{"formula": "ScTaSi2O8", "sg": "I-4m2", "xc": "r2SCAN", "largest longitudinal component of the piezoelectric stress tensor in any direction [C/m2]": 0.50, "effective d_33 along the optimum direction [pC/N]": 2.0, "max. shear d coefficient [pC/N]": 4.2, "magnitude of d_h [pC/N]": 0.0, "largest longitudinal piezoelectric voltage constant [mV m/N]": 16.6, "largest squared thickness coupling factor [%]": 0.5}
{"formula": "AgInGeSe4", "sg": "I-4", "xc": "r²SCAN+rVV10 and r²SCAN", "largest longitudinal component of the piezoelectric stress tensor in any direction [C/m2]": 0.18, "effective d_33 along the optimum direction [pC/N]": 3.5, "max. shear d coefficient [pC/N]": 7.3, "magnitude of d_h [pC/N]": 0.0, "largest longitudinal piezoelectric voltage constant [mV m/N]": 36.8, "largest squared thickness coupling factor [%]": 0.5}
{"formula": "SrCoRuO6", "sg": "P312", "xc": "r²SCAN+U and HSE06", "largest longitudinal component of the piezoelectric stress tensor in any direction [C/m2]": 0.32, "effective d_33 along the optimum direction [pC/N]": 4.1, "max. shear d coefficient [pC/N]": 9.6, "magnitude of d_h [pC/N]": 0.0, "largest longitudinal piezoelectric voltage constant [mV m/N]": 29.5, "largest squared thickness coupling factor [%]": 0.3}
{"formula": "HfTi2Ni4Sb4", "sg": "I-42m", "xc": "r2SCAN", "largest longitudinal component of the piezoelectric stress tensor in any direction [C/m2]": 0.29, "effective d_33 along the optimum direction [pC/N]": 2.1, "max. shear d coefficient [pC/N]": 3.9, "magnitude of d_h [pC/N]": 0.0, "largest longitudinal piezoelectric voltage constant [mV m/N]": 9.8, "largest squared thickness coupling factor [%]": 0.2}